Computed values

Within hybrid DFT (HSE06), an Al-site vacancy paired with N substituting for O in sapphire (Al2O3) (charge -1, spin 1/2, about C1 symmetry, nucleus: N with 1 O at 1.42 Å and 2 Al at 2.00 to 2.01 Å, part of the defect and with the most spin) is found to have an isotropic ¹⁴N hyperfine coupling a of 45.2 MHz, an axial ¹⁴N hyperfine coupling b (A∥ = a + 2b) of 43.7 MHz, a quadrupole coupling eQVzz/h of ¹⁴N of -7.43 MHz, a field-gradient asymmetry η of 0.64, a net spin on the atom (in its Voronoi cell) of 0.836 electrons and a net s spin on the atom (in its PAW sphere) of 0.027 electrons. Within HSE06 on r2SCAN geometries, an O atom (neighbours Ga at 1.87 Å (which has 3 O), Zn at 1.98 Å (4 O), Zn at 2.01 Å (4 O), Zn at 2.11 Å (6 O); 2.68 Å from the defect) at an O vacancy (charge +1; the missing O was bonded to 1 In, 1 Ga and 1 Zn; nearest metals Ga at 1.7 Å, Zn at 2.1 Å, In at 2.2 Å, Zn at 2.8 Å and Zn at 3.0 Å) in amorphous-phase InGaZnO4 (remark: not checked against measurements; a learned potential made the glass; this form is never the stable one in HSE06) is found to have an isotropic ¹⁷O hyperfine coupling of -34.3 MHz, a principal ¹⁷O hyperfine value (smallest in size) of -24.2 MHz, a principal ¹⁷O hyperfine value (middle in size) of -24.6 MHz and a principal ¹⁷O hyperfine value (largest in size) of -54.0 MHz.